Calculated properties

Q: What does DFT-PBEsol give for the band of the O-H stretch of weakly hydrogen-bonded OH bonded to three Mg (3 modes per cell) at the reacting site after the step O-H* + SiMe3(NMe2) → O-SiMe3* + HNMe2 on hydroxylated MgO(111), with 13.1 bridging OH per nm² (0.9 nm² cell) (remark: such values missed their lab check in r2SCAN+rVV10; the product may have lower forms)?
A: The intensity-weighted centroid of the harmonic frequencies is 3814 cm-1.